[DFT (PBEsol)] AgRu3 (space group Pm-3m) (remark: without LO-TO splitting): highest zone-center phonon frequency = 225 cm⁻¹
[PET-OMAD-S (machine-learned potential)] AlTaO4 (aluminum orthotantalate) (space group Cmmm, no. 65) (remark: without LO-TO splitting): highest zone-center phonon frequency = 831 cm⁻¹
[SevenNet-0 (machine-learned potential)] GeSiC2 (space group R3m, no. 160), on the lattice of SnSiC2 (remark: without LO-TO splitting): highest zone-center phonon frequency = 670 cm⁻¹
[MACE-MPA-0 (machine-learned potential)] Zr2OsCo3 (space group R-3m, no. 166) (remark: without LO-TO splitting): highest zone-center phonon frequency = 269 cm⁻¹
[MACE-MPA-0 (machine-learned potential)] NbCoTe2, free-standing 2D crystal, -2% biaxial strain in its plane (remark: without LO-TO splitting): highest zone-center phonon frequency = 255 cm⁻¹
[DFT-LDA] Fe2CoPd (space group P4/mmm, no. 123) (remark: without LO-TO splitting): highest zone-center phonon frequency = 288 cm⁻¹
[MACE-MPA-0 (machine-learned potential)] CsKI2 (space group P-3m1) (remark: without LO-TO splitting): highest zone-center phonon frequency = 111 cm⁻¹
[DFT (PBEsol)] GaIn3N4 (space group P-43m, no. 215) (remark: without LO-TO splitting): highest zone-center phonon frequency = 596 cm⁻¹